Formula	Symmetry	Theory	Result
tetragonal Nb₂Rh₉Ga	P4/mmm, tetragonal	r2SCAN meta-GGA	unscreened free-electron (Drude) plasma energy 4.88 eV; minimum unscreened plasma energy over polarizations 4.18 eV; lowest-energy plasmon 23.59 eV; total solar absorptance of an opaque surface 34 %; visible light transmission (VLT) through a 10 nm film 11 %; width of the energy range where the principal components of Re ε differ in sign 0.00 eV
cubic Zr₆PtSn	Pm3̄, cubic	r2SCAN meta-GGA	unscreened free-electron (Drude) plasma energy 3.04 eV; lowest-energy plasmon 16.36 eV; plasmonic quality factor −ε_1/ε_2 at 633 nm 0.75; total solar absorptance of an opaque surface 34 %; visible light transmission (VLT) through a 10 nm film 23 %; avg. Im ε_inter for λ from 800 to 2500 nm 54
orthorhombic YZn	Cmcm, orthorhombic	r2SCAN meta-GGA	unscreened free-electron (Drude) plasma energy 3.77 eV; minimum unscreened plasma energy over polarizations 2.92 eV; lowest-energy plasmon 12.72 eV; plasmonic quality factor −ε_1/ε_2 at 633 nm 0.56; total solar absorptance of an opaque surface 42 %; visible light transmission (VLT) through a 10 nm film 40 %
tetragonal ScPt₉Sn₂	P4/mmm, tetragonal	r2SCAN meta-GGA	unscreened free-electron (Drude) plasma energy 2.67 eV; minimum unscreened plasma energy over polarizations 2.56 eV; lowest-energy plasmon 22.76 eV; total solar absorptance of an opaque surface 41 %; visible light transmission (VLT) through a 10 nm film 10 %; width of the energy range where the principal components of Re ε differ in sign 0.00 eV
cubic ScNiPdAl	F4̄3m, cubic	r2SCAN meta-GGA	unscreened free-electron (Drude) plasma energy 5.62 eV; lowest-energy plasmon 5.58 eV; plasmonic quality factor −ε_1/ε_2 at 633 nm 0.33; total solar absorptance of an opaque surface 39 %; visible light transmission (VLT) through a 10 nm film 44 %; avg. Im ε_inter for λ from 800 to 2500 nm 26
trigonal Ni₂PdSb₆	P3̄1m, trigonal	r2SCAN meta-GGA	unscreened free-electron (Drude) plasma energy 3.67 eV; minimum unscreened plasma energy over polarizations 3.30 eV; lowest-energy plasmon 16.24 eV; plasmonic quality factor −ε_1/ε_2 at 633 nm 0.09; total solar absorptance of an opaque surface 35 %; visible light transmission (VLT) through a 10 nm film 11 %
tetragonal Ta₂NbRh₉	P4/mmm, tetragonal	r2SCAN meta-GGA	unscreened free-electron (Drude) plasma energy 5.59 eV; minimum unscreened plasma energy over polarizations 5.51 eV; lowest-energy plasmon 9.96 eV; total solar absorptance of an opaque surface 38 %; visible light transmission (VLT) through a 10 nm film 10 %; width of the energy range where the principal components of Re ε differ in sign 0.00 eV
orthorhombic YNi₅P₃	Cmcm, orthorhombic	r2SCAN meta-GGA	unscreened free-electron (Drude) plasma energy 2.66 eV; minimum unscreened plasma energy over polarizations 2.55 eV; lowest-energy plasmon 19.05 eV; total solar absorptance of an opaque surface 46 %; visible light transmission (VLT) through a 10 nm film 27 %; width of the energy range where the principal components of Re ε differ in sign 0.00 eV
orthorhombic Zr₂ZnIn₅	Pbam, orthorhombic	r2SCAN meta-GGA	unscreened free-electron (Drude) plasma energy 5.24 eV; minimum unscreened plasma energy over polarizations 5.11 eV; lowest-energy plasmon 13.03 eV; total solar absorptance of an opaque surface 40 %; visible light transmission (VLT) through a 10 nm film 15 %; width of the energy range where the principal components of Re ε differ in sign 0.00 eV
tetragonal TiPt₅Zn₂	I4/mmm, tetragonal	r2SCAN meta-GGA	unscreened free-electron (Drude) plasma energy 3.78 eV; minimum unscreened plasma energy over polarizations 3.66 eV; lowest-energy plasmon 20.79 eV; total solar absorptance of an opaque surface 39 %; visible light transmission (VLT) through a 10 nm film 12 %; width of the energy range where the principal components of Re ε differ in sign 0.00 eV
monoclinic PdPtAl₂	P2₁, monoclinic	r2SCAN meta-GGA	unscreened free-electron (Drude) plasma energy 3.32 eV; minimum unscreened plasma energy over polarizations 3.11 eV; lowest-energy plasmon 19.48 eV; plasmonic quality factor −ε_1/ε_2 at 633 nm 0.10; total solar absorptance of an opaque surface 46 %; visible light transmission (VLT) through a 10 nm film 30 %
SrCaAuAl	Amm2	r2SCAN meta-GGA	unscreened free-electron (Drude) plasma energy 4.33 eV; minimum unscreened plasma energy over polarizations 2.63 eV; lowest-energy plasmon 9.22 eV; plasmonic quality factor −ε_1/ε_2 at 633 nm 0.96; total solar absorptance of an opaque surface 35 %; visible light transmission (VLT) through a 10 nm film 49 %
Y3Hf3CoTe2	P-62m	r2SCAN meta-GGA	unscreened free-electron (Drude) plasma energy 2.21 eV; minimum unscreened plasma energy over polarizations 1.46 eV; lowest-energy plasmon 16.62 eV; total solar absorptance of an opaque surface 51 %; visible light transmission (VLT) through a 10 nm film 30 %; width of the energy range where the principal components of Re ε differ in sign 0.00 eV
orthorhombic La₂Ru₂In	Immm, orthorhombic	r2SCAN meta-GGA	unscreened free-electron (Drude) plasma energy 3.66 eV; minimum unscreened plasma energy over polarizations 3.10 eV; lowest-energy plasmon 11.98 eV; total solar absorptance of an opaque surface 42 %; visible light transmission (VLT) through a 10 nm film 21 %; width of the energy range where the principal components of Re ε differ in sign 0.00 eV
monoclinic ZrNbTe₄	C2/m, monoclinic	r²SCAN+rVV10	unscreened free-electron (Drude) plasma energy 3.36 eV; minimum unscreened plasma energy over polarizations 1.53 eV; lowest-energy plasmon 17.63 eV; total solar absorptance of an opaque surface 57 %; visible light transmission (VLT) through a 10 nm film 50 %; width of the energy range where the principal components of Re ε differ in sign 0.00 eV
EuMn4Al8	I4/mmm	r2SCAN meta-GGA	unscreened free-electron (Drude) plasma energy 3.65 eV; lowest-energy plasmon 16.21 eV; total solar absorptance of an opaque surface 42 %; visible light transmission (VLT) through a 10 nm film 28 %; width of the energy range where the principal components of Re ε differ in sign 0.00 eV; avg. Im ε_inter for λ from 800 to 2500 nm 40
LaAgSn	P-6m2	r2SCAN meta-GGA	unscreened free-electron (Drude) plasma energy 3.25 eV; minimum unscreened plasma energy over polarizations 2.50 eV; lowest-energy plasmon 7.45 eV; total solar absorptance of an opaque surface 49 %; visible light transmission (VLT) through a 10 nm film 29 %; width of the energy range where the principal components of Re ε differ in sign 0.49 eV
RhBi2	P-1	r²SCAN+rVV10	unscreened free-electron (Drude) plasma energy 2.04 eV; minimum unscreened plasma energy over polarizations 1.58 eV; lowest-energy plasmon 16.38 eV; total solar absorptance of an opaque surface 45 %; visible light transmission (VLT) through a 10 nm film 22 %; width of the energy range where the principal components of Re ε differ in sign 0.00 eV
orthorhombic Sr₂IrZn₃	Fmmm, orthorhombic	r2SCAN meta-GGA	unscreened free-electron (Drude) plasma energy 3.95 eV; minimum unscreened plasma energy over polarizations 2.41 eV; lowest-energy plasmon 10.05 eV; plasmonic quality factor −ε_1/ε_2 at 633 nm 0.21; total solar absorptance of an opaque surface 39 %; visible light transmission (VLT) through a 10 nm film 35 %
hexagonal MgIn₄Sn	P6̄m2, hexagonal	r2SCAN meta-GGA	unscreened free-electron (Drude) plasma energy 8.56 eV; lowest-energy plasmon 11.49 eV; plasmonic quality factor −ε_1/ε_2 at 633 nm 2.8; total solar absorptance of an opaque surface 9 %; visible light transmission (VLT) through a 10 nm film 14 %; width of the energy range where the principal components of Re ε differ in sign 0.00 eV
cubic Sc₄Ru₇Si₆	Im3̄m, cubic	r2SCAN meta-GGA	unscreened free-electron (Drude) plasma energy 2.28 eV; lowest-energy plasmon 19.72 eV; total solar absorptance of an opaque surface 46 %; visible light transmission (VLT) through a 10 nm film 20 %; avg. Im ε_inter for λ from 800 to 2500 nm 34
hexagonal LaMgAg	P6̄m2, hexagonal	r2SCAN meta-GGA	unscreened free-electron (Drude) plasma energy 3.26 eV; minimum unscreened plasma energy over polarizations 3.20 eV; lowest-energy plasmon 10.47 eV; plasmonic quality factor −ε_1/ε_2 at 633 nm 1.1; total solar absorptance of an opaque surface 32 %; visible light transmission (VLT) through a 10 nm film 37 %
trigonal ScNb₃Sn₂C₂	P3m1, trigonal	r2SCAN meta-GGA	unscreened free-electron (Drude) plasma energy 4.22 eV; minimum unscreened plasma energy over polarizations 2.18 eV; lowest-energy plasmon 17.54 eV; total solar absorptance of an opaque surface 44 %; visible light transmission (VLT) through a 10 nm film 26 %; width of the energy range where the principal components of Re ε differ in sign 0.00 eV
monoclinic La₄SnAsTe₂	P2/m, monoclinic	r²SCAN+rVV10	unscreened free-electron (Drude) plasma energy 3.02 eV; minimum unscreened plasma energy over polarizations 2.95 eV; lowest-energy plasmon 13.73 eV; total solar absorptance of an opaque surface 66 %; visible light transmission (VLT) through a 10 nm film 46 %; width of the energy range where the principal components of Re ε differ in sign 0.00 eV
Ca3Ni2Ga4	C2/m	r2SCAN meta-GGA	unscreened free-electron (Drude) plasma energy 3.09 eV; minimum unscreened plasma energy over polarizations 2.12 eV; lowest-energy plasmon 12.91 eV; plasmonic quality factor −ε_1/ε_2 at 633 nm 0.43; total solar absorptance of an opaque surface 40 %; visible light transmission (VLT) through a 10 nm film 31 %
Pd5Bi4	I4/m	r2SCAN meta-GGA	unscreened free-electron (Drude) plasma energy 3.78 eV; minimum unscreened plasma energy over polarizations 3.55 eV; lowest-energy plasmon 10.99 eV; plasmonic quality factor −ε_1/ε_2 at 633 nm 0.43; total solar absorptance of an opaque surface 34 %; visible light transmission (VLT) through a 10 nm film 25 %
Y5Hf3N8	R-3m	r2SCAN meta-GGA	unscreened free-electron (Drude) plasma energy 5.76 eV; lowest-energy plasmon 2.20 eV; spectral width of the transmission window above the plasmon 0.67 eV; plasmonic quality factor −ε_1/ε_2 at 633 nm 3.0; total solar absorptance of an opaque surface 36 %; visible light transmission (VLT) through a 10 nm film 94 %
monoclinic Mg₂NiGa₂	C2/m, monoclinic	r2SCAN meta-GGA	unscreened free-electron (Drude) plasma energy 6.04 eV; minimum unscreened plasma energy over polarizations 4.89 eV; lowest-energy plasmon 13.81 eV; plasmonic quality factor −ε_1/ε_2 at 633 nm 0.56; total solar absorptance of an opaque surface 31 %; visible light transmission (VLT) through a 10 nm film 27 %
tetragonal Ru₂Zn₂P	P4/mbm, tetragonal	r2SCAN meta-GGA	unscreened free-electron (Drude) plasma energy 4.01 eV; minimum unscreened plasma energy over polarizations 2.47 eV; lowest-energy plasmon 16.41 eV; total solar absorptance of an opaque surface 48 %; visible light transmission (VLT) through a 10 nm film 26 %; width of the energy range where the principal components of Re ε differ in sign 1.12 eV
Y5GaAl4	P4/mmm	r2SCAN meta-GGA	unscreened free-electron (Drude) plasma energy 3.67 eV; minimum unscreened plasma energy over polarizations 3.29 eV; lowest-energy plasmon 13.71 eV; plasmonic quality factor −ε_1/ε_2 at 633 nm 0.05; total solar absorptance of an opaque surface 41 %; visible light transmission (VLT) through a 10 nm film 15 %
orthorhombic La₂Rh₄IrB₄	Fmmm, orthorhombic	r2SCAN meta-GGA	unscreened free-electron (Drude) plasma energy 2.76 eV; minimum unscreened plasma energy over polarizations 1.86 eV; lowest-energy plasmon 13.03 eV; total solar absorptance of an opaque surface 48 %; visible light transmission (VLT) through a 10 nm film 24 %; width of the energy range where the principal components of Re ε differ in sign 0.00 eV
VFeRh2	P4/mmm	r2SCAN meta-GGA	unscreened free-electron (Drude) plasma energy 5.18 eV; minimum unscreened plasma energy over polarizations 4.93 eV; lowest-energy plasmon 10.43 eV; total solar absorptance of an opaque surface 36 %; visible light transmission (VLT) through a 10 nm film 8 %; width of the energy range where the principal components of Re ε differ in sign 0.00 eV